Calculated properties

Within HSE06-D3(BJ)//r2SCAN+rVV10, the reaction Mo(CO)6 → Mo(CO)5* + CO at a full inhibitor layer of pivalic acid (bound by tBuCOOH + NH2* → C5H9O2* + NH3; 3.4 per nm²), less one molecule per cell, on NH2/NH-terminated amorphous Si3N4 (4.3 NH2/nm², 4.3 NH/nm²) (1.16 nm² cell) (remark: not checked against measurements; its edge-sharing tetrahedra may be unusually reactive; one patch of a glass that a learned potential made; the slab has a lower form) is found to have a transition-state energy relative to the separated reactants of 1.17 eV, a surface reaction barrier starting from the adsorbed state of 1.83 eV, a change in transition-state energy due to the inhibitor (inhibited − uninhibited, most favorable site on each) of 0.68 eV, a reaction energy with the products still adsorbed, referenced to the separated reactants of 0.46 eV and a ΔE_rxn (separated reactants → separated products) of 0.47 eV.
The reaction O-[C4H12NSi]* + AlMe3 → O-AlMe2* + [C4H12NSi]Me (AlMe3 = trimethylaluminium) at a full inhibitor layer of bis(dimethylamino)dimethylsilane (bound by SiMe2(NMe2)2 + H* → SiC4H12N* + C2H7N; 2.1 per nm²) on amorphous SiO2 with 4.1 OH per nm² (1.45 nm² cell) was studied in optB88-vdW//r2SCAN+rVV10 (remark: not checked against measurements; one patch of a glass that a learned potential made; the slab has a lower form), where its transition-state energy relative to the separated reactants equals 0.62 eV, its surface reaction barrier starting from the adsorbed state equals 1.88 eV and its reaction energy with the products still adsorbed, referenced to the separated reactants equals -1.49 eV.
Within r2SCAN+rVV10, the reaction Ru(EtCp)2 → C14H17Ru* + H* (by C-H scission; Ru(EtCp)2 = bis(ethylcyclopentadienyl)ruthenium) at a full inhibitor layer of butylphosphonic acid (bound by BuPO3H2 → PC4H10O3* + ½ H2; 5.4 per nm²), less one molecule per cell, on bare W(110) (1.48 nm² cell) (remark: not checked against measurements; an unconfirmed saddle; the reference layer relaxed to a lower form) is found to have a transition-state energy relative to the separated reactants of 1.36 eV, a surface reaction barrier starting from the adsorbed state of 1.94 eV and a change in transition-state energy due to the inhibitor (inhibited − uninhibited, most favorable site on each) of 5.39 eV.
Within r2SCAN+rVV10, the reaction O-H* + Ru(EtCp)2 → O-Ru(EtCp)* + EtCpH (Ru(EtCp)2 = bis(ethylcyclopentadienyl)ruthenium) at a full inhibitor layer of 3-hexyne (bound by hexyne + H* → C6H11*; 2.5 per nm²) on amorphous HfO2 with 6.7 OH per 100 Å² of surface (1.19 nm² cell) (remark: not checked against measurements; from a constrained structure, not a true saddle; one patch of a glass that a learned potential made) is found to have a transition-state energy relative to the separated reactants of 1.90 eV, a surface reaction barrier starting from the adsorbed state of 2.67 eV and a change in transition-state energy due to the inhibitor (inhibited − uninhibited, most favorable site on each) of 1.22 eV.
Within HSE06-D3(BJ)//r2SCAN+rVV10, the reaction O-[C3H9Si]* + Ru(EtCp)2 → O-Ru(EtCp)* + [C3H9Si]EtCp (Ru(EtCp)2 = bis(ethylcyclopentadienyl)ruthenium) at a full inhibitor layer of (dimethylamino)trimethylsilane (bound by SiMe3(NMe2) + H* → SiC3H9* + C2H7N; 2.7 per nm²), less one molecule per cell, on amorphous Al2O3 with 7.2 OH per nm² (1.11 nm² cell) (remark: not checked against measurements; one patch of a glass that a learned potential made; the slab has a lower form) is found to have a transition-state energy relative to the separated reactants of 2.83 eV, a surface reaction barrier starting from the adsorbed state of 3.88 eV, a reaction energy with the products still adsorbed, referenced to the separated reactants of 2.65 eV and a ΔE_rxn (separated reactants → separated products) of 3.63 eV.
Within PBE0-D3(BJ) on r2SCAN+rVV10 geometries, the reaction Si-N + H2 → Si-H + H-N of one molecule with one Si-N bond in hydrogenated amorphous silicon carbonitride (a-SiCN:H, 39 at.% H, Si36N22C28H54 cell) (mean over 3 typical bonds) (remark: barely checked against measurements; the glass is a bond-switching model; probably about 0.2 eV too low, to judge by coupled cluster on molecules; at some sites a higher saddle may lie on the way) is found to have an energy of the transition state with respect to the separated reactants (free molecule and glass) of 2.29 eV and an activation energy Ea from the lowest-energy pre-reaction state at the bond of 2.38 eV.
The reaction SiH2(NEt2)2 → SiH(NEt2)2* + H* (SiH2(NEt2)2 = bis(diethylamino)silane) at a full inhibitor layer of aniline (bound by aniline → C6H6N* + ½ H2; 1.9 per nm²), less one molecule per cell, on bare Ru(0001) (1.57 nm² cell) was studied in rev-vdW-DF2//r2SCAN+rVV10 (remark: not checked against measurements; from a constrained structure, not a true saddle), where its transition-state energy relative to the separated reactants equals -3.27 eV.